When SiH3CH3 on Si-terminated C54 TiSi2(111) with a preadsorbed fluorine density of 15.4 × 10¹⁴ atoms/cm² (lateral cell area: 1.36 nm²) is calculated with rev-vdW-DF2 (remark: the surface itself rearranges; the layer rearranges into a lower form than its reference; the layer has a lower arrangement that the search missed; may include a further rebuilding of the surface), the C-H bond length within the adsorbate is 1.10 Å, the C-Si bond length within the adsorbate is 1.88 Å and the longest Si-H bond length within the adsorbate is 1.50 Å.
When SiH3CH3 adsorbed on Si-terminated tetragonal MoSi2(112) precovered with 3.6 (Cp) per nm² (lateral cell area: 1.65 nm²) is calculated with rev-vdW-DF2 (remark: the search may have missed a lower arrangement of the layer), the C-H bond length within the adsorbate is 1.10 Å, the C-Si bond length within the adsorbate is 1.88 Å and the longest Si-H bond length within the adsorbate is 1.50 Å.
When the Ru(C2H5)Cl3 adsorbate on the Al/Ru-terminated RuAl(110) facet is calculated with rev-vdW-DF2, the C-H bond length within the adsorbate is 1.23 Å, the C-C bond length within the adsorbate is 1.52 Å and the longest Ru-Cl bond length within the adsorbate is 2.48 Å.